Formula; Space group; Case; Theory; Remark; Result
baddeleyite-type HfO2; -; N_i-Sn_Hf complex, charge +1, atom: Sn with 7 O at 2.02 to 2.38 Å, part of the defect; r2SCAN; -; ground-state q_Bader(Sn) 2.55 e
In-Ga-Zn oxide (amorphous, 4:2:3 metal atomic ratio); -; "O atom (bonded to 2 In, 1 Ga and 1 Zn; 2.54 Å from the defect) at an O vacancy with one H 3.7 Å away (charge -1; as H on metal; the missing O was bonded to 1 In, 1 Ga and 2 Zn; the metals nearest to the vacant site are Zn at 1.6 Å, In at 2.0 Å, In at 2.2 Å, Zn at 2.3 Å and Ga at 3.0 Å)"; HSE06 on r2SCAN geometries; "such values missed their lab check; a learned potential made the glass; it may ionize in a larger cell; metals trap two of the electrons, and in HSE06 such forms are almost never as stable as charge +1"; electric quadrupole coupling constant C_Q of the O-17 nucleus 2.62 MHz
alpha-quartz SiO2; P3221; C on Si's site next to a vacancy of O, net spin 0 μB at charge +2 and 1 μB at charge +1, in a metastable form at charge +2; DD-r2SCAN; one charge is never the lowest (negative U); "ΔQ in the one-dimensional configuration coordinate diagram (+2/+1) 3.70 amu^½ Å; ΔR_max between charge states +2 and +1 0.60 angstrom"
Ti(NMe2)4 adsorbed on bare In0.5Ga0.5As(110); -; not dissociated, surface concentration 0.51E14 cm-2; r2SCAN+rVV10; the alloy is an ordered stand-in; "deformation energy of the substrate 0.63 eV; adsorbate distortion energy 1.56 eV; E_int between the deformed adsorbate and surface -3.74 eV; ΔE_c,nl on adsorption (nonlocal dispersion term) -0.82 eV"
Al3Hf; I4/mmm; interstitial Hf, D022 structure; PBEsol; "not checked against measurements; its lowest form is Hf on Al's site plus Al interstitial"; "effective E_f of the defect in stoichiometric material at 300 °C 2.05 eV; pairing energy for Hf on Al's site and Al interstitial (isolated defects minus complex) 0.08 eV"
InGaZnO4 (amorphous, quench rate = 3 K/ps); -; "O atom (neighbours Zn at 1.98 Å (which has 4 O), In at 2.08 Å (5 O), In at 2.13 Å (5 O), In at 2.54 Å (4 O); 3.09 Å from the defect) at an O vacancy (charge 0; the missing O was bonded to 3 In; nearest metals In at 1.9 Å, In at 2.0 Å, In at 2.1 Å, Zn at 2.9 Å and Ga at 3.4 Å), 1 eV line broadening, absolute energy scale set by the measured peak of ZnO"; r2SCAN with half a core hole; "not checked against measurements; a learned potential made the glass"; "X-ray absorption cross-section σ at O K-edge peak 1 of 4 0.92 Mb; O K-edge XAS peak cross-section (peak 2 of 4) 1.05 Mb; O K-edge absorption cross section at the 3rd of 4 peaks 0.86 Mb; peak absorption cross section σ_peak at the oxygen K edge (4th peak out of 4) 0.57 Mb"
Al(CH3CH(CH2)CH3)(iPr-amd) adsorbed on Al-terminated NiAl(100); -; iPr-amd: N,N'-diisopropylacetamidinate; rev-vdW-DF2; -; maximum C-N bond length within the adsorbate 1.57 angstrom
non-crystalline In-Zn oxide of metal composition In:Zn = 2:1; -; "O atom (bonded to 3 In and 1 Zn; 3.47 Å from the defect) at interstitial H (charge -1; as a hydroxyl; nearest metals In at 2.4 Å, In at 2.5 Å, Zn at 2.6 Å, In at 2.7 Å and In at 2.8 Å)"; LAK on r2SCAN geometries; "such values missed their lab check; a learned potential made the glass; it may ionize in a larger cell; metals trap two of the electrons, and in HSE06 such forms are almost never as stable as charge +1; includes a lasting rearrangement of the glass"; electric quadrupole coupling constant C_Q of the O-17 nucleus 2.60 MHz